Calculated properties

compound, space group, case, method, remark, surface energy [J/m²]
(010) orthorhombic SrCaGa2 surface, "Amm2, #38", film thickness 8.2 Å, GGA-PBEsol, -, 0.73
(10-10) rhombohedral LiTl2TiCl6 surface, "R-3, #148", film thickness 8.0 Å, r2SCAN+rVV10, doubtful: it includes the strain energy of another functional's geometry, 0.39
(110) tetragonal TaNbWMo surface, "P4mm, #99", film thickness 9.0 Å, vdW-DF-C09, doubtful: it includes the strain energy of another functional's geometry, 3.26
(11-20) rhombohedral KRhF6 surface, "R-3m, #166", film thickness 11.3 Å, SevenNet-l3i5 (machine-learned potential), -, 0.09
(110) tetragonal CrGeO4 surface, "I4_1md, #109", film thickness 6.6 Å, r2SCAN+rVV10, doubtful: it includes the strain energy of another functional's geometry, 1.58
(010) monoclinic CaYO2Cl surface, "C2/m, #12", film thickness 7.9 Å, DFT-LDA, doubtful: it includes the strain energy of another functional's geometry, 0.94
(010) monoclinic vanadyl molybdate surface, "Cm, #8", film thickness 7.4 Å, HSE06 hybrid DFT, doubtful: it includes the strain energy of another functional's geometry, 0.65
(11-20) rhombohedral RhPt3 surface, "R-3m, #166", film thickness 5.5 Å, r2SCAN+SOC, doubtful: it includes the strain energy of another functional's geometry, 2.22
(100) marcasite-type ruthenium dinitride surface, -, film thickness 6.1 Å, GGA-PBEsol, -, 2.81
Ga3Al2P2Sb3, R3m, "(11-20) surface, 6.2 Å film", r2SCAN meta-GGA, -, 0.64
(010) monoclinic Sn6AsTe3S2 surface, "C2/m, #12", film thickness 12.7 Å, HSE06 hybrid DFT, doubtful: it includes the strain energy of another functional's geometry, 0.13
(110) cubic TiRuRhZn surface, "F-43m, #216", film thickness 8.5 Å, DFT-LDA, doubtful: it includes the strain energy of another functional's geometry, 2.57